Relaxed structures from a DFT study of Fe on In's site at the In core of the 90° Shockley partial in InP (F-43m)

They can include metastable forms and reference structures, such as a clean host or a free molecule. Learned potentials proposed many of the starting structures, and made any amorphous part.

The defect in the dipole's cell (FeIn287P288, charge +3, net moment 4 μB), relaxed in r2SCAN:
576
Lattice="20.4103 -20.5032 0.021 22.9027 20.5032 -0.0398 0 0 16.707" pbc="T T T"
P 11.414 -10.679 0.016
P 18.672 -10.675 0.008
P 25.875 -10.653 0.005
In 21.085 -9.821 0.008
In 28.276 -9.811 0.011
P 21.132 -7.261 0.015
P 28.301 -7.26 0.015
In 16.324 -6.398 0.009
In 23.54 -6.395 0.012
In 30.699 -6.419 0.034
P 30.778 -3.856 0.017
P 37.695 -3.921 -0.001
P 16.46 -3.837 0.012
P 23.684 -3.836 0.011
In 18.913 -2.987 0.017
In 26.091 -2.956 0.002
P 19.287 -0.444 0.026
In 21.714 0.441 -0.001
P 36.883 2.936 -0.012
P 22.049 2.986 0.007
P 14.998 3.099 0.018
In 17.381 3.909 0.021
In 24.473 3.862 -0.002
P 17.434 6.448 0.023
P 24.587 6.417 0.001
P 31.878 6.353 0.037
In 34.303 7.238 -0.012
In 12.658 7.286 -0.001
In 19.831 7.288 0.008
In 27.01 7.257 0.002
P 12.648 9.817 0.002
P 19.838 9.837 0.011
P 27.045 9.82 -0.008
In 15.045 10.648 0.045
In 22.235 10.694 -0.006
In 29.464 10.665 0.002
P 29.436 13.233 -0.025
P 22.182 13.252 -0.017
In 17.394 14.037 0
In 24.586 14.098 -0.029
In 31.861 3.773 0.113
P 15.006 13.192 0.097
In 14.502 0.597 0.238
In 33.183 -3.079 0.293
P 33.934 -0.609 0.901
In 11.966 0.648 1.487
P 36.009 -0.624 1.736
P 7.251 -0.378 1.856
P 12.729 -3.705 1.978
P 30.037 -0.494 2.012
In 4.765 0.426 2.011
In 25.36 0.446 2.003
In 40.874 0.451 2.016
P 11.447 3.091 2.012
In 6.766 3.9 1.97
In 23.231 17.514 2.034
P 22.887 20.066 2
P 17.636 -17.505 2.077
In 20.043 -16.645 2.077
P 19.916 -14.093 2.086
P 27.092 -14.065 2.073
In 15.026 -13.269 2.093
In 22.316 -13.236 2.082
P 15.032 -10.686 2.093
P 22.284 -10.682 2.092
P 29.449 -10.666 2.101
In 31.858 -9.877 2.104
In 10.211 -9.79 2.109
In 17.458 -9.825 2.098
In 24.68 -9.814 2.094
P 17.509 -7.255 2.109
P 24.716 -7.263 2.097
P 31.842 -7.346 2.105
P 10.229 -7.199 2.088
In 19.938 -6.405 2.104
In 27.114 -6.414 2.096
In 12.661 -6.305 2.051
P 27.219 -3.858 2.087
P 5.222 -3.828 2.083
P 20.083 -3.842 2.114
In 36.514 -3.136 2.103
In 15.261 -2.953 2.087
In 22.512 -2.968 2.095
In 29.616 -3.034 2.101
In 7.635 -2.937 2.063
P 22.908 -0.426 2.075
In 18.206 0.434 2.149
P 4.41 2.973 2.05
P 18.486 2.983 2.111
P 25.692 2.991 2.073
In 35.543 3.715 2.075
In 28.152 3.819 2.077
In 20.89 3.856 2.102
In 13.811 3.995 2.066
P 35.506 6.312 2.064
P 20.994 6.411 2.098
P 28.233 6.387 2.084
P 13.846 6.511 2.103
In 30.669 7.226 2.129
In 9.062 7.305 2.062
In 16.258 7.291 2.111
In 23.399 7.279 2.092
P 16.248 9.828 2.128
P 23.43 9.838 2.085
P 30.7 9.81 2.09
In 18.642 10.677 2.101
In 25.842 10.689 2.079
P 18.588 13.226 2.098
P 25.808 13.254 2.064
In 20.975 14.093 2.075
In 28.223 14.107 2.062
P 20.846 16.649 2.051
In 34.224 -6.525 2.232
P 15.8 -0.442 2.178
P 33.03 2.882 2.25
P 34.163 -3.989 2.416
In 32.344 0.416 2.65
P 12.052 -0.365 3.946
P 39.58 -0.433 4.031
In 28.812 0.427 4.045
In 37.092 0.43 3.981
In 7.851 0.63 4.035
P 9.031 -3.67 4.138
In 11.569 -2.909 4.123
P 3.586 -0.447 4.104
P 26.421 -0.437 4.143
In 1.16 0.438 4.118
P 14.895 2.994 4.149
P 36.856 2.972 4.143
P 7.92 3.124 4.13
In 39.294 3.842 4.119
In 10.327 3.934 4.105
P 29.495 13.293 4.146
In 24.576 14.089 4.149
P 24.444 16.648 4.127
In 19.641 17.53 4.126
P 21.241 -17.519 4.164
In 23.628 -16.65 4.154
P 16.276 -14.101 4.175
P 23.507 -14.103 4.173
In 18.695 -13.244 4.172
In 25.89 -13.235 4.165
P 11.418 -10.692 4.189
P 18.674 -10.684 4.18
P 25.853 -10.691 4.18
In 13.829 -9.781 4.174
In 21.086 -9.828 4.18
In 28.243 -9.85 4.184
P 21.133 -7.269 4.187
P 28.244 -7.316 4.188
P 13.857 -7.19 4.161
In 30.657 -6.579 4.198
In 16.308 -6.375 4.196
In 23.539 -6.401 4.184
In 9.012 -6.29 4.167
P 30.635 -4.06 4.174
P 37.706 -3.896 4.204
P 16.419 -3.805 4.213
P 23.675 -3.845 4.182
In 3.94 -3 4.157
In 18.891 -2.971 4.199
In 26.082 -2.984 4.174
In 14.589 0.439 4.225
In 21.754 0.438 4.194
P 29.346 2.945 4.188
P 22.069 2.985 4.182
In 17.309 3.845 4.188
In 24.492 3.854 4.166
P 31.873 6.345 4.241
P 17.401 6.399 4.198
P 24.604 6.416 4.172
P 10.258 6.467 4.15
In 34.305 7.222 4.159
In 12.652 7.313 4.187
In 19.804 7.257 4.186
In 27.026 7.271 4.168
P 12.637 9.843 4.19
P 19.826 9.811 4.185
P 27.07 9.841 4.163
In 15.051 10.63 4.223
In 22.223 10.679 4.174
In 29.492 10.707 4.169
P 22.175 13.238 4.162
In 17.395 14.053 4.191
P 19.307 -0.433 4.261
In 31.844 3.765 4.334
P 15.025 13.166 4.273
In 32.921 -3.115 4.495
P 32.243 -0.629 5.132
P 30.163 -0.627 5.955
P 36.13 -0.496 6.129
In 40.821 0.438 6.124
In 11.364 0.66 6.112
P 22.858 20.069 6.146
In 20.022 -16.654 6.249
P 5.211 -3.848 6.238
In 29.577 -3.12 6.248
In 7.633 -2.999 6.21
P 7.144 -0.444 6.187
In 4.687 0.439 6.208
P 4.4 2.985 6.229
P 11.454 3.145 6.247
In 28.117 3.849 6.25
In 6.745 3.925 6.247
P 35.557 6.401 6.25
In 9.065 7.31 6.234
P 25.802 13.242 6.236
In 20.973 14.097 6.246
In 28.216 14.087 6.228
P 20.837 16.656 6.219
In 23.223 17.518 6.21
P 17.609 -17.514 6.251
P 19.903 -14.1 6.264
P 27.088 -14.047 6.266
In 15.069 -13.223 6.266
In 22.305 -13.242 6.262
P 15.048 -10.653 6.261
P 22.276 -10.688 6.272
P 29.451 -10.659 6.272
In 31.855 -9.852 6.302
In 10.21 -9.793 6.273
In 17.475 -9.816 6.269
In 24.672 -9.824 6.269
P 17.523 -7.254 6.271
P 24.703 -7.274 6.276
P 31.843 -7.319 6.31
P 10.223 -7.198 6.259
In 19.948 -6.405 6.275
In 27.104 -6.442 6.281
In 12.66 -6.327 6.267
P 27.183 -3.891 6.275
P 20.091 -3.847 6.277
P 12.724 -3.726 6.273
In 22.518 -2.976 6.274
In 36.508 -3.042 6.275
In 15.233 -2.922 6.317
P 22.909 -0.434 6.284
In 18.065 0.442 6.328
In 25.327 0.459 6.26
P 18.465 2.98 6.278
P 25.672 3.001 6.265
In 20.882 3.845 6.265
In 35.64 3.84 6.275
In 13.888 3.934 6.266
P 20.991 6.403 6.271
P 28.222 6.409 6.265
P 13.841 6.464 6.265
In 16.249 7.279 6.289
In 23.399 7.268 6.259
In 30.656 7.251 6.305
P 16.243 9.818 6.31
P 23.429 9.828 6.259
P 30.694 9.827 6.265
In 18.641 10.662 6.273
In 25.841 10.676 6.251
P 18.594 13.21 6.27
In 34.237 -6.514 6.376
P 15.568 -0.368 6.433
P 33.219 2.941 6.431
P 34.19 -3.974 6.489
In 33.846 0.466 6.819
P 10.536 -0.494 8.179
In 29.111 0.437 8.198
In 37.37 0.405 8.164
P 21.232 -17.519 8.336
In 23.617 -16.645 8.338
P 23.514 -14.094 8.349
In 25.891 -13.193 8.349
P 13.88 -7.221 8.343
P 8.859 -3.844 8.331
In 3.962 -3.013 8.334
In 11.29 -2.999 8.291
P 3.558 -0.461 8.296
P 26.617 -0.429 8.272
P 39.764 -0.448 8.266
In 1.113 0.433 8.292
In 8.192 0.518 8.293
P 36.884 2.936 8.342
P 7.946 3.047 8.314
P 29.381 2.976 8.316
In 39.296 3.854 8.316
In 10.286 3.999 8.341
P 10.258 6.512 8.328
In 34.303 7.24 8.342
P 27.045 9.819 8.346
In 22.235 10.694 8.347
P 29.434 13.232 8.327
P 22.18 13.252 8.337
In 24.583 14.095 8.325
P 24.455 16.656 8.3
In 19.643 17.499 8.316
P 16.281 -14.091 8.358
In 18.698 -13.236 8.357
P 11.413 -10.676 8.369
P 18.672 -10.676 8.361
P 25.875 -10.651 8.358
In 13.835 -9.802 8.357
In 21.085 -9.821 8.361
In 28.276 -9.811 8.364
P 21.132 -7.261 8.368
P 28.301 -7.261 8.369
In 8.947 -6.415 8.352
In 16.325 -6.399 8.362
In 23.541 -6.396 8.366
In 30.699 -6.418 8.387
P 30.779 -3.856 8.371
P 37.697 -3.919 8.353
P 16.463 -3.837 8.364
P 23.684 -3.836 8.364
In 18.916 -2.985 8.37
In 26.091 -2.956 8.355
P 19.286 -0.442 8.379
In 21.714 0.442 8.352
P 22.048 2.987 8.361
P 15.006 3.109 8.375
In 17.39 3.914 8.376
In 24.473 3.862 8.351
P 24.587 6.416 8.355
P 31.878 6.354 8.39
P 17.437 6.453 8.377
In 12.671 7.3 8.354
In 19.834 7.29 8.362
In 27.011 7.256 8.355
P 12.651 9.827 8.356
P 19.838 9.838 8.365
In 15.05 10.654 8.399
In 29.465 10.663 8.355
In 17.396 14.039 8.354
In 31.862 3.774 8.466
P 15.008 13.196 8.451
In 33.184 -3.079 8.646
In 14.54 0.604 8.607
P 33.935 -0.608 9.254
In 12.038 0.662 9.887
P 36.011 -0.624 10.09
P 12.736 -3.707 10.341
P 17.637 -17.506 10.432
In 20.043 -16.646 10.434
P 19.916 -14.094 10.441
P 27.086 -14.047 10.432
In 15.026 -13.269 10.447
In 22.316 -13.235 10.441
P 15.032 -10.686 10.448
P 22.285 -10.682 10.446
In 24.681 -9.816 10.45
P 10.228 -7.194 10.444
In 12.663 -6.31 10.409
P 27.219 -3.858 10.441
P 5.207 -3.848 10.44
In 15.272 -2.951 10.441
In 22.513 -2.968 10.449
P 7.143 -0.462 10.379
P 30.037 -0.494 10.365
P 22.908 -0.425 10.428
In 4.681 0.434 10.388
In 25.36 0.446 10.356
In 40.877 0.45 10.375
P 4.397 2.982 10.405
P 25.692 2.991 10.426
P 11.452 3.096 10.378
In 35.544 3.715 10.429
In 28.152 3.819 10.431
In 6.741 3.925 10.382
In 13.82 4 10.427
P 35.506 6.313 10.417
P 28.233 6.387 10.437
In 9.065 7.307 10.425
In 23.398 7.277 10.446
P 23.428 9.835 10.439
P 30.699 9.81 10.444
In 25.839 10.683 10.434
P 25.8 13.246 10.418
In 20.976 14.093 10.429
In 28.214 14.088 10.419
P 20.847 16.65 10.405
In 23.232 17.514 10.39
P 22.893 20.067 10.368
P 29.449 -10.665 10.455
In 31.858 -9.875 10.46
In 10.21 -9.788 10.462
In 17.459 -9.825 10.451
P 17.509 -7.255 10.462
P 24.716 -7.264 10.451
P 31.842 -7.344 10.459
In 19.938 -6.405 10.457
In 27.115 -6.414 10.45
P 20.084 -3.842 10.467
In 36.514 -3.135 10.457
In 7.633 -3.017 10.452
In 29.616 -3.034 10.454
In 18.218 0.434 10.51
P 18.488 2.984 10.468
In 20.891 3.856 10.457
P 20.994 6.411 10.453
P 13.848 6.516 10.458
In 30.669 7.226 10.483
In 16.261 7.294 10.466
P 16.249 9.831 10.482
In 18.643 10.678 10.456
P 18.589 13.227 10.452
In 34.225 -6.524 10.586
P 15.815 -0.444 10.551
P 33.031 2.883 10.604
P 34.164 -3.988 10.77
In 32.345 0.416 11.004
P 12.039 -0.354 12.332
In 37.092 0.43 12.335
P 39.58 -0.433 12.388
In 28.812 0.427 12.398
P 21.242 -17.519 12.522
In 23.629 -16.649 12.528
P 16.277 -14.101 12.529
P 23.508 -14.102 12.53
In 18.695 -13.244 12.527
In 25.891 -13.235 12.536
P 11.418 -10.692 12.541
P 18.674 -10.684 12.534
P 25.853 -10.691 12.538
In 13.828 -9.78 12.529
In 21.086 -9.828 12.535
In 28.244 -9.849 12.541
P 21.133 -7.269 12.54
P 28.244 -7.316 12.542
P 13.857 -7.189 12.519
In 23.539 -6.401 12.538
In 9.015 -6.294 12.534
P 30.635 -4.06 12.528
P 23.675 -3.845 12.536
P 9.037 -3.676 12.52
In 3.943 -3.002 12.522
In 26.082 -2.984 12.528
In 11.573 -2.9 12.482
P 3.596 -0.446 12.507
P 26.421 -0.437 12.496
In 1.166 0.438 12.493
In 21.759 0.438 12.549
In 7.844 0.639 12.502
P 29.346 2.945 12.542
P 14.893 2.99 12.509
P 22.07 2.986 12.537
P 36.856 2.973 12.497
P 7.917 3.131 12.5
In 17.305 3.843 12.544
In 39.294 3.842 12.474
In 10.329 3.931 12.479
In 24.493 3.854 12.52
P 24.604 6.416 12.526
P 10.258 6.465 12.509
In 34.305 7.222 12.512
In 12.651 7.313 12.544
In 19.803 7.257 12.54
In 27.026 7.27 12.523
P 12.637 9.843 12.544
P 19.825 9.811 12.539
P 27.07 9.84 12.517
In 22.222 10.679 12.528
In 29.492 10.706 12.525
P 22.175 13.238 12.517
P 29.496 13.292 12.502
In 17.395 14.052 12.546
In 24.576 14.089 12.506
P 24.446 16.649 12.482
In 19.641 17.53 12.481
In 30.657 -6.579 12.553
In 16.308 -6.376 12.55
P 37.706 -3.896 12.558
P 16.421 -3.808 12.569
In 18.892 -2.972 12.554
P 19.315 -0.435 12.62
In 14.58 0.433 12.593
P 31.873 6.345 12.595
P 17.4 6.398 12.553
In 15.051 10.63 12.578
P 15.025 13.166 12.627
In 31.843 3.765 12.687
In 32.921 -3.115 12.849
P 32.242 -0.629 13.485
P 30.162 -0.627 14.309
P 36.127 -0.496 14.482
In 40.82 0.439 14.481
In 11.295 0.636 14.523
P 22.856 20.068 14.51
P 17.61 -17.513 14.605
In 20.023 -16.654 14.607
P 19.903 -14.099 14.618
P 27.094 -14.061 14.627
In 15.068 -13.223 14.619
In 22.307 -13.243 14.621
P 15.048 -10.653 14.615
P 22.275 -10.688 14.626
P 29.451 -10.661 14.627
In 10.212 -9.796 14.628
In 17.475 -9.816 14.622
In 24.671 -9.823 14.625
P 17.523 -7.254 14.625
P 24.702 -7.273 14.63
P 10.226 -7.204 14.618
In 19.948 -6.405 14.629
In 27.103 -6.442 14.635
In 12.658 -6.317 14.625
P 27.182 -3.891 14.628
P 5.224 -3.835 14.597
P 20.092 -3.848 14.632
P 12.719 -3.718 14.635
In 29.576 -3.12 14.602
In 22.518 -2.976 14.628
In 36.507 -3.042 14.629
In 7.639 -2.949 14.59
P 22.912 -0.435 14.64
In 4.772 0.438 14.595
In 25.329 0.459 14.614
P 4.415 2.981 14.587
P 18.465 2.978 14.632
P 25.673 3.001 14.619
P 11.441 3.129 14.615
In 20.881 3.845 14.619
In 28.117 3.849 14.604
In 35.64 3.841 14.628
In 13.868 3.925 14.623
P 20.992 6.404 14.625
P 28.223 6.408 14.619
P 35.556 6.401 14.603
P 13.838 6.457 14.619
In 9.064 7.309 14.597
In 16.244 7.275 14.643
In 23.399 7.269 14.613
P 23.431 9.83 14.613
P 30.695 9.826 14.62
In 18.639 10.66 14.627
In 25.843 10.681 14.605
P 18.593 13.208 14.624
P 25.809 13.247 14.591
In 20.972 14.097 14.601
In 28.223 14.099 14.585
P 20.837 16.655 14.573
In 23.223 17.517 14.567
In 31.854 -9.853 14.658
P 31.843 -7.32 14.664
In 34.236 -6.515 14.73
In 15.227 -2.925 14.671
P 7.259 -0.387 14.693
In 18.065 0.44 14.683
In 6.772 3.905 14.667
In 30.656 7.251 14.66
P 16.242 9.815 14.664
P 34.19 -3.974 14.843
P 15.571 -0.373 14.79
P 33.218 2.941 14.784
In 33.844 0.466 15.172
In 37.366 0.405 16.516
In 11.278 -2.938 16.644
P 10.378 -0.497 16.557
P 26.618 -0.429 16.627
P 39.758 -0.45 16.618
In 1.132 0.436 16.646
In 29.111 0.436 16.552
Fe 8.235 0.51 16.631
P 21.238 -17.518 16.69
In 23.629 -16.654 16.694
P 16.28 -14.09 16.711
P 23.518 -14.099 16.703
In 18.697 -13.236 16.71
In 25.896 -13.197 16.704
In 13.834 -9.801 16.71
P 13.88 -7.22 16.696
In 8.948 -6.409 16.707
P 8.864 -3.852 16.686
In 3.965 -3.004 16.688
P 3.577 -0.455 16.651
P 7.944 2.876 16.67
P 29.381 2.975 16.67
In 39.295 3.854 16.67
In 10.218 3.962 16.692
P 10.251 6.487 16.682
P 24.459 16.658 16.653
In 19.642 17.498 16.669
